crystal & system & method & remark & defect level (0/-1) above E$_{V}$ of a-La$_{2}$O$_{3}$ [eV] & defect level (-1/-2) above E$_{V}$ of a-La$_{2}$O$_{3}$ [eV] \\
\hline
interstitial O near the interface of amorphous La2O3 on amorphous SiO2 & 3.2 Å into the amorphous La2O3 from interface 1, bonded to 4 La + 1 O at charge +2, bonded to 4 La at charge -2 & r²SCAN & one site in one model; a metastable level in HSE06; includes a wider rearrangement of the stack; the defect moves or rebonds away from this site; not converged with the cell's size; its depth differs with its charge; the same calculation in HSE06 missed its lab check & 1.17 & 0.38 \\